gas-phase dissociative ionization e⁻ + CrCp → Cr⁺ + Cp + 2 e⁻
functional: r2SCAN-D4//ωB97X-D3(BJ)
remark: not checked against measurements
minimum energy thermochemically required for the reaction at 0 K: 9.59 eV

gas-phase dissociative ionization e⁻ + Mo(O)Me → MoMe + O⁺ + 2 e⁻
functional: CCSD(T)//ωB97X-D3(BJ)
remark: not checked against measurements; some of this molecule's thresholds have a large triples correction
minimum energy thermochemically required for the reaction at 0 K: 19.66 eV

gas-phase DI channel e⁻ + TiCl$_3$(OAc) → 2e⁻ + TiCl$_2$(OAc)⁺ + Cl
functional: r2SCAN-D4//ωB97X-D3(BJ)
remark: not checked against measurements
minimum energy thermochemically required for the reaction at 0 K: 11.19 eV

gas-phase dissociative electron attachment e⁻ + TeH(OEt) → TeH⁻ + OEt
functional: ωB97M-V//ωB97X-D3(BJ)
remark: not checked against measurements; a structure keeps a stray imaginary mode
minimum energy thermochemically required for the reaction at 0 K: -0.05 eV